{"formula": "LiRhO2", "sg": "Fd-3m", "xc": "HSE06", "volume [Å³/atom]": 9.4}
{"formula": "NiTi₄S₈", "sg": "C2/m, No. 12", "xc": "r2SCAN", "bulk modulus [GPa]": 65}